First-principles data

Cs₂K₂HgBi₂ [#166] was studied in r2SCAN shifted to the HSE06 gap with spin–orbit coupling, where its calculated excess of the optical onset over the energy gap equals 0.65 eV, its E_onset (direct absorption, α = 10/μm) equals 2.04 eV, its coefficient of direct absorption for 589 nm light equals 12 per μm and its ideal solar cell efficiency η (thickness L = 0.5 μm, direct absorption) equals 12.0 %.

Ca2PtCu3Ga4 [P-4m2] was studied in r2SCAN, where its volume-specific absorption cross-section σ_abs/V of a small sphere in H₂O (400–700 nm) equals 28 μm²/μm³ and its volume-specific absorption cross-section σ_abs/V of a small sphere in H₂O (700–1350 nm) equals 3.5 μm²/μm³.

PbCeI₆ [#15] was studied in r2SCAN+rVV10, where its volume per atom equals 44.5 A^3/atom.

Within r2SCAN with spin–orbit coupling, Rb₂Li₂SeS [#99] is found to have a spin splitting ΔEVB of 0.00 meV and a conduction band spin-splitting energy of 0.00 meV.

Within r2SCAN, Ba₂Pt₃Zn [#25] is found to have an average Bader volume of Ba of 26.0 Å3, an average Bader volume of Pt of 28.3 Å3 and an average Bader volume of Zn of 19.2 Å3.

C₂₂H₃₂N₄O₄ [#2] was studied in r2SCAN+rVV10, where its energy spacing of the two uppermost valence bands equals 0.06 eV.

Sr3Au2Ge4 [C2/m] was studied in r2SCAN, where its average Bader charge of Sr equals 1.44 e, its average Bader charge of Au equals -1.08 e and its average Bader charge of Ge equals -0.54 e.

CaPd₄Zn₂In [#166] was studied in r2SCAN, where its Ca 3d PDOS at EF (states/eV/Ca atom) equals 0.33, its Pd 4d PDOS at EF (states/eV/Pd atom) equals 0.25, its Zn 3d PDOS at EF (states/eV/Zn atom) equals 0.006, its In 5s PDOS at EF (states/eV/In atom) equals 0.055 and its In 5p PDOS at EF (states/eV/In atom) equals 0.72.